We ran r2SCAN+D3(BJ) on In3TeSeS (Cm) and found that its formation energy is -0.60 eV per atom.
When CaZrC4 (No. 10) (P-1 configuration, 67% heteroatomic pairs) is calculated with PET-OMat-S (machine-learned potential) (remark: doubtful), the formation energy is 0.02 eV per atom.
We ran DFT (PBE) on Ga2AlSbAs2 (No. 156) and found that its formation energy is -0.29 eV per atom.
We ran PET-OMat-S (machine-learned potential) on WMo2N3 (No. 164) and found that its formation energy is -0.42 eV per atom.
We ran rev-vdW-DF2 on GeBiSb3S7 (No. 156) and found that its formation energy is -0.37 eV per atom.
When rocksalt niobium(IV) carbide (No. 225) is calculated with DFT (PBE), the formation energy is -0.59 eV per atom. As measured, it has a formation enthalpy of -33.6 kcal/mol (NaCl type, 298 K).
When VCoSi (No. 189) is calculated with PET-OMat-S (machine-learned potential), the formation energy is -0.54 eV per atom.
We ran PBE+U on Sr4MgV3O12 (No. 1) and found that its formation energy is -2.95 eV per atom.
We ran DFT (PBEsol) on NiPdSi2 (No. 26) (remark: doubtful: it includes the strain energy of another functional's geometry) and found that its formation energy is -0.58 eV per atom.
When SnO2 (tin(IV) oxide) (No. 20) is calculated with DFT (PBE), the formation energy is -1.26 eV per atom. In experiments on SnO2 (tetragonal, P42/mnm), the formation enthalpy is -577.63 kJ/mol, or -1.9956 eV/atom (298 K).
We ran DFT (PBEsol) on Cd3BiPAs2 (P-6m2) and found that its formation energy is 0.14 eV per atom.
We ran MACE-MPA-0 (machine-learned potential) on Pt3Se2Te4 (C2/m) (C2/m order with 39% unlike pairs) (remark: doubtful: it includes the strain energy of another functional's geometry) and found that its formation energy is -0.39 eV per atom.